Calculated properties

1. ZnMg16La2 (space group No. 160): DFT (r2SCAN) resistivity times mean free path along worst axis 30.5 ×10⁻¹⁶ Ω m²
2. Sn6Rh4Ca (space group No. 121): DFT (r2SCAN) shear modulus 59.2 GPa, Young's modulus 152 GPa, Poisson ratio 0.28, density 8.28 g/cm³, hydrostatic bulk modulus 114 GPa, universal anisotropy index 0.30